crystal; case; functional; remark; result
β-Si3N4(0001) with 6.0 F and 6.0 NH per nm²; "etch step (*N)SiF3 + HF(g) + NH3(g) → *NH + NH3(g) + SiF4(g) (HF breaking the last Si-N back bond, with NH3 as the proton's relay; once the site has reacted with 2 HF), 1.50 nm² cell"; HSE06-D3(BJ)//r2SCAN+rVV10 with a CCSD(T) cluster correction; not checked against measurements; "co-adsorption energy of both molecules before reaction (negative if bound) -1.06 eV; reaction energy (from the separated reactants to the separated products) -0.79 eV; reaction energy (from the separated reactants to the adsorbed products, before desorption) -1.50 eV; desorption energy of both gaseous products 0.71 eV"
α-cristobalite SiO2(101) with 4.9 Si-CH3 per nm²; etch step (*O)3Si(CH3) + HF(g) + HF(g) → (*O)2SiF(CH3) + *OH + HF(g) (HF breaking the Si-O back bond, with a second HF as the proton's relay), 1.63 nm² cell; r2SCAN+rVV10; not checked against measurements; "co-adsorption energy of both molecules before reaction (negative if bound) -0.97 eV; reaction energy (from the separated reactants to the separated products) 0.48 eV; reaction energy (from the separated reactants to the separated products, at the best site found) -0.51 eV; reaction energy (from the separated reactants to the adsorbed products, before desorption) 0.25 eV"